When the O atom (of those within 4 Å) whose 1s level changes most at an O vacancy (charge +2) in amorphous InGaZnO4 is calculated with LAK on r2SCAN geometries (remark: such values missed their lab check; a learned potential made the glass; some sites include a lasting rearrangement of the glass), the 3-site mean of the magnitude of C_Q = eQV_zz/h for O-17 bound to 1 In and 2 Zn is 3.58 MHz.

When a hydroxyl's O at interstitial H (charge +1) in amorphous In-Zn oxide (In:Zn = 1:2) is calculated with HSE06 on r2SCAN geometries (remark: such values missed their lab check; a learned potential made the glass; some sites aren't minima in HSE06; some sites include a lasting rearrangement of the glass), the mean abs(C_Q) of ¹⁷O over 8 sites is 5.04 MHz, the smallest absolute ¹⁷O quadrupole coupling constant C_Q among 8 sites is 3.03 MHz, the maximum magnitude of the ¹⁷O quadrupolar coupling constant C_Q over 8 sites is 6.75 MHz and the standard deviation (1σ) of the magnitude of the ¹⁷O quadrupolar coupling constant C_Q over 8 sites is 1.46 MHz.

We ran HSE06 on r2SCAN geometries on the O atom (of those within 4 Å) whose 1s level changes most at an O vacancy (charge 0) in amorphous In-Ga-Zn oxide (In:Ga:Zn = 2:1:2) (remark: such values missed their lab check; a learned potential made the glass; some sites may ionize in a larger cell) and found that its mean abs(C_Q) of ¹⁷O over 16 sites is 3.54 MHz, its smallest absolute ¹⁷O quadrupole coupling constant C_Q among 16 sites is 0.68 MHz, its maximum magnitude of the ¹⁷O quadrupolar coupling constant C_Q over 16 sites is 5.45 MHz, its standard deviation (1σ) of the magnitude of the ¹⁷O quadrupolar coupling constant C_Q over 16 sites is 1.39 MHz, its 4-site mean of the magnitude of C_Q = eQV_zz/h for O-17 bound to 2 Ga and 1 Zn is 4.56 MHz and its 4-site mean of the magnitude of C_Q = eQV_zz/h for O-17 bound to 2 In and 2 Zn is 3.06 MHz.

When the O atom (of those within 4 Å) whose 1s level changes most at an O vacancy (charge 0) in amorphous In-Zn oxide (In:Zn = 1:3) is calculated with DFT-r2SCAN (remark: such values missed their lab check; a learned potential made the glass; most sites may ionize in a larger cell; some sites aren't minima in HSE06; some sites include a lasting rearrangement of the glass), the size of the quadrupole coupling C_Q of ¹⁷O (mean over the 3 sites where it's bonded to 4 Zn) is 2.31 MHz.

When a hydroxyl's O at interstitial H (charge +1) in amorphous In-Ga-Zn-O (In:Ga:Zn = 2:2:1) is calculated with DFT-r2SCAN (remark: such values missed their lab check; a learned potential made the glass; some sites include a lasting rearrangement of the glass), the 3-site mean of the magnitude of C_Q = eQV_zz/h for O-17 bound to 2 In and 1 Ga is 5.73 MHz, the 4-site mean of the magnitude of C_Q = eQV_zz/h for O-17 bound to 2 In and 1 Zn is 5.41 MHz, the size of the quadrupole coupling C_Q of ¹⁷O (mean over the 3 sites where it's bonded to 3 In) is 4.26 MHz, the 5-site mean of the magnitude of C_Q = eQV_zz/h for O-17 bound to 1 In and 1 Ga is 5.55 MHz, the size of the quadrupole coupling C_Q of ¹⁷O (mean over the 4 sites where it's bonded to 1 In, 1 Ga and 1 Zn) is 5.62 MHz and the 3-site mean of the magnitude of C_Q = eQV_zz/h for O-17 bound to 1 In and 1 Zn is 6.14 MHz.

We ran DFT-r2SCAN on the O atom (of those within 4 Å) whose 1s level changes most at interstitial H (charge -1) in amorphous In-Ga-Zn oxide (In:Ga:Zn = 2:1:1) (remark: such values missed their lab check; a learned potential made the glass; some sites include a lasting rearrangement of the glass; most sites probably have a lower form) and found that its 3-site mean of the magnitude of C_Q = eQV_zz/h for O-17 bound to 2 In and 2 Zn is 2.88 MHz and its size of the quadrupole coupling C_Q of ¹⁷O (mean over the 3 sites where it's bonded to 1 In, 1 Ga and 1 Zn) is 4.37 MHz.